First-principles data

At the r2SCAN ΔSCF on r2SCAN+rVV10 geometries level, an O atom (bonded to H and C, and to Zn of the surface; donating an H bond to O) of intact adsorbed MeOH on clean wurtzite ZnO(10-10) (θ = 0.75 nm⁻²) shows a binding energy Eb of the oxygen 1s level with respect to the vacuum level of the surface without adsorbates (calibrated to one measured line) of 538.07 eV, a ΔBE(O 1s) vs. the substrate peak of 2.61 eV, an initial-state part of BE(O 1s) − BE(substrate O 1s) of 1.02 eV and a final-state (screening) contribution to the O 1s binding energy shift from the substrate line of 1.59 eV.
At the HSE06 ΔSCF on r2SCAN+rVV10 geometries level, a surface O atom (bonded to Hf, and to Hf of the adsorbate; accepting an H bond from O; 0.1 Å above the adsorbate-free surface's top heavy atom) beside the adsorbed product of the step O-Hf(OtBu)3* + H2O → O-Hf(OH)(OtBu)2* + tBuOH (earlier: Hf(OtBu)4 binds at O-H and loses OtBu as tBuOH) on hydroxylated (-111) surface of monoclinic HfO2 with 2.3 terminal and 2.3 bridging OH groups per nm² (θ = 0.76 nm⁻²) (remark: its lab check passed, but had no case like this; the product may have lower forms) shows a binding energy Eb of the oxygen 1s level with respect to the vacuum level of the surface without adsorbates (calibrated to one measured line) of 535.01 eV and a ΔBE(O 1s) vs. the substrate peak of -0.18 eV.